We ran r2SCAN meta-GGA on an O vacancy near the interface of amorphous Al2O3 on ZnO(11-20) (3.9 Å into the ZnO from interface 2, at a site bonded to 4 Zn) (remark: one site in one model; the same calculation in HSE06 missed its lab check) and found that its thermodynamic charge transition level ε(+2/0) referenced to the ZnO valence band maximum is 0.69 eV.